Computed values

We ran r2SCAN+rVV10 on the reaction Sn* + HfCl4(g) → [1 Hf in Sn's place]* + SnCl4(g) at a top Sn atom (originally bonded to 5 O) on (110) face of rutile SnO2 without adsorbates (A = 1.29 nm² per surface cell) (remark: not checked against measurements; sensitive to the slab's thickness) and found that its energy change of the conversion reaction is -0.98 eV. When CH3F adsorbed on fluorinated α-Al2O3(0001), with 15.3 bridging F per nm² (coverage 0.73 per nm², intact) is calculated with rev-vdW-DF2//r2SCAN+rVV10 (remark: not checked against measurements), the adsorption energy (negative if bound) is -0.15 eV.